- transition state in the aqueous cleavage of the Ti-O bond of TiF3-OSi(OH)3 (a cluster model of a silicate of Ti) by OH⁻, 3 further explicit waters, etchant at 1 mol/L, hydrolysis; at this point: Ti-O breaks: ωB97M-V/SMD//B3LYP-D4 Ti-O Wiberg bond order (bond to the leaving group) 0.07, intrinsic atomic orbital charge on the central Ti 1.46 e, intrinsic atomic orbital charge on the leaving O -0.91 e
- amorphous In-Ga-Zn oxide (In:Ga:Zn = 2:1:3), O atom (neighbours Zn at 2.02 Å (which has 5 O), In at 2.10 Å (5 O), In at 2.23 Å (6 O)), defect-free, quenched sample 4, 1 eV broadening, energy scale calibrated to ZnO's measured peak: r2SCAN with half a core hole (remark: such values missed their lab check; a learned potential made the glass) onset of the O K-edge absorption (where the cross-section reaches 0.25 Mb) 530.86 eV, centroid of the O K-edge absorption (over 528 to 548 eV) 538.12 eV, peak energy of the O K-edge absorption (1st of 4 peaks) 532.7 eV, peak energy of the O K-edge absorption (2nd of 4 peaks) 536.5 eV, peak energy of the O K-edge absorption (3rd of 4 peaks) 538.6 eV, peak energy of the O K-edge absorption (4th of 4 peaks) 546.8 eV
- Br-covered CoSi2(111), Si-Co-Si trilayer terminated (8.2 Br per nm², starting from the bare surface), reaction Br(g) → Br(surface), 1.10 nm² surface cell: r2SCAN+rVV10 (remark: not checked against measurements) mean reaction energy (from zero up to this coverage) -3.13 eV
- RhAl (Pm-3m), Ar migration by the interstitial mechanism: r2SCAN+rVV10 + harmonic transition-state theory on rescaled r2SCAN geometries and vibrations (remark: not checked against measurements; the small cell strains the interstitial, raising its energy; the small cell strains the saddle, raising its energy; a lower path may have been missed; most of the impurity would be trapped at vacancies, so a measured diffusivity would be lower) log10 of the diffusivity in m²/s (100 °C) -10.4, log10 of the diffusivity in m²/s (400 °C) -8.9, log10 of the diffusivity in m²/s (800 °C) -8.2, activation energy of diffusion (Arrhenius slope at 400 °C) 0.25 eV, log10 of the diffusion prefactor D0 in m²/s (400 °C) -7.1
- Pb2ZrTiO6 (R3m), interstitial K: r2SCAN meta-GGA (remark: this charge state isn't settled) distance from the K atom to its nearest neighbour, O (charge +1) 2.37 Å, distance from the K atom to its nearest neighbour, O (charge 0) 2.36 Å, distance from the K atom to its nearest neighbour, O (charge -1) 2.47 Å
- Ti diffusion along the Σ3 (111)[1-10] symmetric tilt grain boundary in fcc Rh: r2SCAN meta-GGA (remark: this method missed its lab check) activation energy including any defect formation (along [1-10]) 3.31 eV, activation energy including any defect formation (along [11-2]) 3.31 eV, activation energy in the easiest direction minus the bulk's -0.42 eV, activation energy in the easiest direction minus the bulk's, plus the segregation energy -0.51 eV
- Ru(C2H4)F4 on Al/Ru-terminated RuAl(110): rev-vdW-DF2 (remark: this method missed its lab check; some starts fell apart, so it may be short-lived) formation energy (against Ru(s), CH4(g), HF(g) and H2(g)) 0.37 eV
- Al3Pd2 (P-3m1), free-standing 0.82 nm diameter [0001] nanowire, 17 atoms per unit cell, composition Al10Pd7, T = 300 K, transport along the wire axis: PBEsol + non-self-consistent spin-orbit coupling on rescaled r2SCAN geometries (remark: not checked against measurements) ballistic conductance 4.16 G₀, ballistic conductance per cross-sectional area 0.618 ×10¹⁵ S/m², ratio to the bulk's ballistic conductance per area 1.38, ratio to the bulk's conductivity (at the same constant relaxation time) 0.930
- B4 zinc oxide, complex of nitrogen substituting for oxygen and the lithium interstitial, global-minimum configuration found for each charge state: r2SCAN meta-GGA (remark: not checked against measurements) lowest principal value of the elastic dipole (positive if it expands the crystal) (charge +1, Fermi level at the valence band top) 4.2 eV, middle principal value of the elastic dipole (positive if it expands the crystal) (charge +1, Fermi level at the valence band top) 6.7 eV, highest principal value of the elastic dipole (positive if it expands the crystal) (charge +1, Fermi level at the valence band top) 7.0 eV
- a-In–Ga–Zn–O with cation ratio In:Ga:Zn = 5:1:6, O atom (bonded to 1 In, 1 Ga and 2 Zn; 2.94 Å from the defect) at interstitial H (charge +1; as a hydroxyl; nearest metals Zn at 2.4 Å, Zn at 2.4 Å, In at 2.6 Å, Ga at 2.7 Å and In at 2.9 Å): r2SCAN meta-GGA (remark: not checked against measurements; a learned potential made the glass; without the cell's charged background, about 0.2 eV higher per unit of positive charge; with the core hole its sign may differ) initial-state O 1s binding-energy shift (relative to its element's mean in the defect-free film) 1.17 eV, initial-state O 1s binding-energy shift (relative to the same atom without the defect) 0.20 eV
- a-In–Ga–Zn–O with cation ratio In:Ga:Zn = 2:3:1, O atom (bonded to 2 In and 1 Ga; 3.71 Å from the defect) at an O vacancy holding one H (charge -1; as H on metal; the missing O was bonded to 2 In and 2 Ga; nearest metals Ga at 1.8 Å, In at 2.4 Å, Ga at 2.5 Å, In at 3.1 Å and In at 3.3 Å): HSE06 on r2SCAN geometries (remark: such values missed their lab check; a learned potential made the glass; it may ionize in a larger cell; metals trap two of the electrons, and in HSE06 such forms are almost never as stable as charge +1) quadrupole coupling C_Q of ¹⁷O 6.21 MHz
- amorphous gallium-zinc oxide (2:1 Ga:Zn), Zn atom (bonded to 4 O; 3.64 Å from the defect) at an O vacancy holding two H (charge +2; as one H on metal and a hydroxyl; the missing O was bonded to 2 Ga and 1 Zn; nearest metals Ga at 1.7 Å, Zn at 2.0 Å, Ga at 2.5 Å, Zn at 2.9 Å and Ga at 3.1 Å): r2SCAN meta-GGA (remark: not checked against measurements; a learned potential made the glass; includes a lasting rearrangement of the glass; without the cell's charged background, about 0.2 eV higher per unit of positive charge; with the core hole its sign may differ) initial-state Zn 1s binding-energy shift (relative to its element's mean in the defect-free film) -0.01 eV, initial-state Zn 1s binding-energy shift (relative to the same atom without the defect) -0.04 eV